{"compound": "orthorhombic Sr2Ta2O7", "space_group": "Cmc2_1, #36", "system": "-0.75% uniaxial strain along [010]", "method": "r2SCAN meta-GGA", "E_strained − E_unstrained [meV/atom]": 0.418, "σ (uniaxial, tension positive) [GPa]": -1.040}
{"compound": "monoclinic ordered CsHgBrI1.5Cl0.5", "space_group": "Pm, #6", "method": "PBEsol+D3(BJ)", "calculated lowest direct bandgap [eV]": 2.234}
{"compound": "rhombohedral TiHgS2", "space_group": "R-3m, #166", "method": "M11-L", "average DOS within approximately ±0.2 eV of the Fermi level [states/eV per atom]": 0.460, "⟨vF⟩ [10⁵ m/s]": 2.734}
{"compound": "orthorhombic Ge2Si11C", "space_group": "Imm2, #44", "method": "AM05", "average DOS within approximately ±0.4 eV of the Fermi level [states/eV per atom]": 0.066}
{"compound": "33R-SiC", "system": "at 8 GPa", "method": "r2SCAN+D3(BJ)", "calculated energy gap [eV]": 2.37, "experimental value": "SiC (33R, R3m) at ambient pressure: band gap 3.0 eV"}
{"compound": "SiO2", "space_group": "I-42d", "system": "at 6 GPa", "method": "DFT-LDA", "CBM effective mass [mₑ]": 2.39, "experimental value": "SiO2 (amorphous): electron mass 0.5 m_e (film, tunnelling effective mass, thermally grown thin oxide, Fowler-Nordheim tunnelling)"}
{"compound": "tetragonal Ru4PdGa5", "space_group": "P4/mmm, #123", "method": "r2SCAN+SOC", "average DOS within approximately ±0.2 eV of the Fermi level [states/eV per atom]": 0.626}
{"compound": "Cu2SrSnSe4", "space_group": "I-42m", "system": "at 6 GPa", "method": "r2SCAN meta-GGA", "ΔV/V0 [%]": -11.74}